First-principles data

compound; symmetry; case; functional; remark; result
interstitial F at the Σ5 (310)[001] STGB in CaF2-type NiSi2; -; one segregated atom for every 0.92 nm² of boundary; RPBE; not checked against measurements; lowest segregation energy relative to an interstitial site in bulk NiSi2 (negative = favored) -2.13 eV
uncovered (111) face of copper; -; "C atom (in CH3In; bonded to 3 H and In) of reacted InMe3 (split into CH3In (on Cu) and 2 × CH3 (on Cu)), areal coverage of 1.14 per square nanometer"; PBEsol ΔSCF on r2SCAN+rVV10 geometries; "its lab check passed, but had no case like this; other products may be lower; the hole is probably overscreened in this small cell; a charge-transfer final state, so the main line may lie higher"; Fermi-referenced C 1s XPS binding energy calibrated to a single measured peak 284.02 eV
amorphous SiO2 with a surface OH density of 4.1 nm⁻²; -; cell's unreacted O-H bonds (3, held in place) around the step O-H* + O-SiCl3* → (O)2SiCl2* + HCl (earlier: SiCl4 binds at O-H and loses Cl as HCl), cell area 1.5 nm²; PBEsol Born charges; "not checked against measurements; one small patch, and a learned potential made the glass; the product may have lower forms; rough, from few k-points"; total infrared stretching intensity after the reaction step, polarised perpendicular to the surface 97 km/mol
gaseous RuH(cymene)(OH); -; cymene: p-cymene; ωB97X-D3(BJ); -; μ 3.69 D
V-doped polar orthorhombic (Pca2_1) ZrO2 with V on 12.5% of the cation sites and compensating vacancies on 3.12% of the cation sites; -; stress-free, single Zr27V4O64 special quasirandom structure, collective polarization reversal through the nonpolar tetragonal intermediate; r2SCAN; "not checked against measurements; the tetragonal structure is distorted"; "polarization switching barrier 71.3 meV per formula unit; E_reversed − E_initial (dopants fixed in place) 45.6 meV per formula unit; half the switched polarization along c 34.7 μC/cm²"
polar orthorhombic (Pca21) ZrO2 with Si on 3.12% of the cation sites and uncompensated vacancies on 1.56% of the O sites; -; stress-free, one quasi-random Zr31SiO63 cell, single domain, axis 1 the long one and 3 along the polarization as counted from fluorite; r2SCAN+rVV10; not checked against measurements; "d33 -3.6 pm/V; d31 -2.2 pm/V; d32 -2.2 pm/V; d15 -3.2 pm/V; d24 15.3 pm/V; film piezoelectric modulus d33,f under substrate clamping, along c -4.93 pm/V"
second transition state in the aqueous cleavage of the Ga-O bond of Ga(OH)2(H2O)-OIn(OH)2(H2O) (a cluster model of an oxide of In, Ga, Zn or Sn, such as IGZO or ITO) by H2O2 (keeping its O-O bond); -; "3 further explicit waters, etchant at 1 mol/L, a path on which the metal first binds the new group; at this point: Ga-O breaks"; B3LYP-D4/C-PCM; -; "Ga–O distance to the leaving group 2.595 Å; magnitude of the unstable-mode frequency 67 1/cm"
decomposition of chemisorbed or physisorbed SiHF2 to surface-bound SiHF and F on Ni/Si-terminated NiSi(111); -; -; rev-vdW-DF2; the saddle has no imaginary mode on a rigid slab; "F-Si bond length in the transition state (breaking bond) 1.97 Å; Bader charge on the adsorbate in the transition state (net) -0.43 e; ZPVE correction to the forward barrier height -0.04 eV"
C-doped Janus 2H-WSSe monolayer, C on the Se sublattice, free-standing; -; -; r2SCAN+rVV10; such values missed their lab check; "(0/−1) defect level above the top of the valence band 1.17 eV; (0/−1) defect level below the bottom of the conduction band 0.68 eV; defect level ε(0/-1) with respect to the vacuum level -4.50 eV; (−1/−2) defect level above the top of the valence band 2.44 eV; (−1/−2) defect level below the bottom of the conduction band -0.59 eV; defect level ε(-1/-2) with respect to the vacuum level -3.23 eV"
the gas-phase dissociative ionization e⁻ + ZrCpCl2 → ZrCl2⁺ + Cp + 2 e⁻; -; -; PBE0-D3(BJ)//ωB97X-D3(BJ); not checked against measurements; thermodynamic energy threshold E_thr at 0 K 11.93 eV
C; Fd-3m; interstitial F, charge +1, no free-carrier scattering; HSE06 (partly with r2SCAN force constants) + T-matrix and Boltzmann transport; "the same calculation in r2SCAN missed its lab check on dopants that give free carriers; from a small supercell, whose images affect the defect strongly; rough, as an atom is too loosely held to be harmonic"; "phonon thermal conductivity at 300 K and a defect density of 1 × 10¹⁷ cm⁻³ 2610 W/m·K; phonon heat conductivity for 1 × 10¹⁸ defects per cubic centimetre at 300 K 2540 W/m·K; kL (300 K, defect conc. 1e19 cm⁻³) 2070 W/m·K; lattice thermal conductivity (LTC) with 1 × 10^20 defects/cm^3 at T = 300 K 1050 W/m·K; phonon thermal conductivity at 300 K and a defect density of 1 × 10²¹ cm⁻³ 378 W/m·K"
Al adatom on Al-terminated D513 Ni2Al3(10-10); -; ideal surface with the energetically preferred termination; PBEsol; not checked against measurements; effective formation energy (stoichiometric bulk reference, 300 °C) 0.12 eV
the reaction Al(CH3)(Cp)* → Al(Cp)* + CH3* on Al/Rh-terminated RhAl(110); -; -; r2SCAN+rVV10//rev-vdW-DF2; this method puts whole depositions too far uphill; reaction energy E_rxn, non-interacting separate adsorbates 0.21 eV
first intermediate in the aqueous cleavage of the Si-N bond of Si(NH2)3-N(CH3)SiH3 (a cluster model of SiCN) by water; -; "3 further explicit waters, in pure water, associative path; at this point: adduct"; B3LYP-D4/C-PCM; -; "Si–N distance to the leaving group 1.752 Å; length of the new Si-O bond 1.757 Å; ∠(new ligand–central atom–leaving group) 96 °"
N_O defect in a-In-Ga-Zn-O with a cation ratio of In:Ga:Zn = 3:1:2; -; original local environment of the O site: 1 Ga at 1.85 Å, 2 Zn at 2.02 and 2.05 Å, 1 In at 2.11 Å; HSE06 (relaxed in HSE06); "a learned potential made the glass; not checked against measurements, and a related check on crystals missed; one site in one model"; "(0/−1) defect level below the bottom of the conduction band 0.78 eV; (0/−1) defect level above the top of the valence band 1.44 eV"
Zr5Ni4Al; P4/m; r2SCAN structure; HSE06; -; "ballistic conductance per unit area across the (001) plane 0.386 ×10¹⁵ S/m²; ballistic conductance per unit area across the (100) plane 0.268 ×10¹⁵ S/m²; ballistic conductance per unit area across the (110) plane 0.276 ×10¹⁵ S/m²; ballistic conductance per unit area across the (101) plane 0.376 ×10¹⁵ S/m²; ballistic conductance per unit area across the (111) plane 0.366 ×10¹⁵ S/m²"
adsorbed Ta(CH3OH)(NH2) on ε-TaN(10-11) (N termination); -; -; RPBE//rev-vdW-DF2; the same calculation in rev-vdW-DF2 missed its lab check; energy of formation from Ta(s), CH4(g), H2O(g), NH3(g) and H2(g) 0.47 eV
alpha-aluminum(III) oxide; -; S_O center, with 1 × 10²⁰ cm⁻³ of charge-neutral defects; PBEsol (partly with r2SCAN force constants) + T-matrix and Boltzmann transport; the same calculation in r2SCAN missed its lab check; "lattice thermal conductivity perpendicular to the c axis at 300 K 31.0 W/m·K; lattice contribution to the thermal conductivity in the c direction at 300 K 31.6 W/m·K"
extra hydrogen atom in an interstitial position near the SiO2/SiC(1-100) boundary (4H polytype); -; 2.9 Å into the 4H-SiC from interface 1, bonded to 1 C + 1 Si at charge +1, bonded to 3 Si at charge -1; r2SCAN; "one site in one model; its depth differs with its charge; the same calculation in HSE06 missed its lab check"; Et − Ev (+1/-1), 4H-SiC 1.53 eV
amorphous mixed oxide of indium, gallium and zinc in the atomic proportions 2:3:1; -; hydroxyl's O at interstitial H (charge +1); HSE06 ΔSCF on r2SCAN geometries; "a learned potential made the glass; some sites include a lasting rearrangement of the glass"; 1σ spread of the O 1s core-level binding-energy shift over 8 sites 0.37 eV
wurtzite GaN alloyed with Lu at 33.3% of the cation sites; -; (0001) film, 0% biaxial strain, one Ga32Lu16N48 SQS; LDA; not checked against measurements; c-axis longitudinal acoustic velocity with piezoelectric stiffening 5.67 km s⁻¹
TiN(100) (clean surface); -; reaction Si2Cl6 → Si(SiCl3)Cl2* + Cl*, 1.16 nm² supercell; r2SCAN+rVV10; "this method missed its lab check on barriers; a lower path may exist; an unconfirmed saddle"; ΔE‡ relative to the separated reactants -2.94 eV
a-HfO2-coated WSe2 monolayer; -; "O atom (bonded to 3 Hf at 2.03 to 2.26 Å; 4.9 Å into the amorphous HfO2 from the interface) in a stack"; HSE06 on HSE06+D3(BJ) geometries; one small model of the interface; IAO-derived net atomic charge q(O) in the ground state -0.78 e
the reaction OH* → H* + O* on Si-terminated tetragonal MoSi2(112); -; -; r2SCAN+rVV10//rev-vdW-DF2; not checked against measurements; reaction energy E_rxn, non-interacting separate adsorbates -0.05 eV